DFT results

At the r2SCAN level, Sc4V2Zn3C3 [C2/c, no. 15] shows a distance between the nearest vanadium and carbon atoms of 1.97 Å, a distance between the nearest scandium and carbon atoms of 2.30 Å and a minimum Zn–Zn interatomic distance of 2.46 Å.
At the r²SCAN+rVV10 level, Cs2U2PuTe6 [C2/m, no. 12] shows a distance between the nearest uranium and tellurium atoms of 3.11 Å, a distance between the nearest plutonium and tellurium atoms of 3.14 Å and a distance between the nearest cesium and tellurium atoms of 3.80 Å.
At the r²SCAN+rVV10 level, C18H16MnN5O4 [P-1, no. 2] shows a distance between the nearest carbon and hydrogen atoms of 1.08 Å, a minimum N–N interatomic distance of 1.18 Å, a distance between the nearest carbon and nitrogen atoms of 1.30 Å, a distance between the nearest carbon and oxygen atoms of 1.31 Å, a minimum C–C interatomic distance of 1.38 Å and a distance between the nearest manganese and oxygen atoms of 1.88 Å.
According to r2SCAN, Na3LiFeH6 [R-3m] has a distance between the nearest iron and hydrogen atoms of 1.63 Å, a distance between the nearest lithium and hydrogen atoms of 1.98 Å and a distance between the nearest sodium and hydrogen atoms of 2.29 Å.
According to r2SCAN, CaAu3Si [P4/nmm, no. 129] has a distance between the nearest gold and silicon atoms of 2.34 Å and a distance between the nearest calcium and gold atoms of 3.19 Å.
At the r2SCAN level, Y3Pd2Sn4 [C2/m] shows a distance between the nearest palladium and tin atoms of 2.70 Å and a distance between the nearest yttrium and palladium atoms of 3.00 Å.
According to r²SCAN+rVV10, Tl5AsSe4Br2 [Amm2] has a distance between the nearest arsenic and selenium atoms of 2.32 Å, a distance between the nearest thallium and selenium atoms of 3.05 Å and a distance between the nearest thallium and bromine atoms of 3.12 Å.
According to r²SCAN+rVV10, ZrS2I2 [P-1, no. 2] has a minimum S–S interatomic distance of 2.06 Å, a distance between the nearest zirconium and sulfur atoms of 2.59 Å and a distance between the nearest zirconium and iodine atoms of 2.94 Å.
At the r²SCAN+rVV10 level, Sr2CaPbBr8 [P2/m] shows a distance between the nearest calcium and bromine atoms of 2.90 Å, a distance between the nearest lead and bromine atoms of 3.00 Å and a distance between the nearest strontium and bromine atoms of 3.02 Å.
According to r2SCAN, RbBe2B2O4(BO3) [Pmn2_1, no. 31] has a distance between the nearest boron and oxygen atoms of 1.32 Å, a distance between the nearest beryllium and oxygen atoms of 1.57 Å and a distance between the nearest rubidium and oxygen atoms of 2.81 Å.
According to r²SCAN+rVV10, BaSr2In2Sb4 [C2/m, no. 12] has a distance between the nearest indium and antimony atoms of 2.90 Å, a distance between the nearest strontium and antimony atoms of 3.43 Å and a distance between the nearest barium and antimony atoms of 3.46 Å.
According to r2SCAN, Rb2Be3Se4 [Ibam, no. 72] has a distance between the nearest beryllium and selenium atoms of 2.26 Å and a distance between the nearest rubidium and selenium atoms of 3.48 Å.
According to r²SCAN+U, TiNb2O6 [C2, no. 5] has a distance between the nearest niobium and oxygen atoms of 1.90 Å and a distance between the nearest titanium and oxygen atoms of 1.95 Å.
At the r²SCAN+U level, CaVO3 [P-1, no. 2] shows a distance between the nearest vanadium and oxygen atoms of 1.78 Å and a distance between the nearest calcium and oxygen atoms of 2.27 Å.
According to r2SCAN, LaHfTa3O11 [C2] has a distance between the nearest tantalum and oxygen atoms of 1.93 Å, a distance between the nearest hafnium and oxygen atoms of 2.05 Å and a distance between the nearest lanthanum and oxygen atoms of 2.44 Å.
At the r2SCAN level, ordered Sr2NBr0.8Cl0.2 [R-3m, no. 166] shows a distance between the nearest strontium and nitrogen atoms of 2.63 Å, a distance between the nearest strontium and chlorine atoms of 3.13 Å and a distance between the nearest strontium and bromine atoms of 3.25 Å.